crystal	space group	method	density [g/cm3]	⟨dNN⟩ [Å]	lattice parameter a [Å]	unit cell dimension c [Å]	average distance from Ba to its 3 nearest neighbors [Å]	average distance from Sr to its 3 nearest neighbors [Å]
Ba2SrIn3Sn3H3	R3, no. 146	HSE06	5.649	2.362	8.200	16.14	2.809	2.672